| Compound | Space group | Case | Theory | Remark | Result |
|---|---|---|---|---|---|
| monoclinic potassium hexafluoroyttrate | - | valence-band holes | HSE06 + spin-orbit coupling | The holes are so heavy that they may hop rather than move in bands, which the calculation assumes | thermoelectric power at 600 K and a carrier density of 1e+18 cm⁻³ 865 μV/K; thermoelectric power at 600 K and a carrier density of 1e+19 cm⁻³ 666 μV/K; thermoelectric power at 600 K and a carrier density of 1e+20 cm⁻³ 468 μV/K; thermoelectric power at 600 K and a carrier density of 1e+21 cm⁻³ 270 μV/K |
| monoclinic Bi₄TeS₅ | C2/m, No. 12 | free carriers (electrons) | r2SCAN + spin-orbit coupling | The undoped crystal's own electrons and holes change the coefficient by 10 μV/K or more up to 10¹⁸ per cm³ at 300 K, up to 10¹⁹ at 600 K and up to 10²⁰ at 900 K, and the second set's often at heavier doping and lower temperature too. Those values hang on the gap, and on giving electrons and holes the same relaxation time. r2SCAN usually makes a gap too narrow. HSE06 gives these bands a gap of 0.33 eV | thermoelectric power at 300 K and a carrier density of 1e+18 cm⁻³ -352 μV/K; thermoelectric power at 300 K and a carrier density of 1e+19 cm⁻³ -201 μV/K; thermoelectric power at 300 K and a carrier density of 1e+20 cm⁻³ -66 μV/K |